DFT results

r2SCAN+rVV10 run on Si(100)(2×1)-H, one H atop each dimer atom, etch step (*Ge)2(*SiH)SiH + HCl(g) → (*Ge)(*SiH)SiHCl + *GeH (HCl breaking the Si-Ge back bond; Ge in place of two of the site's Si neighbours), 1.18 nm² supercell finished: zero-point correction to the adsorption energy before reaction = 0.03 eV, ΔZPE of reaction (separated reactants → product) = 0.06 eV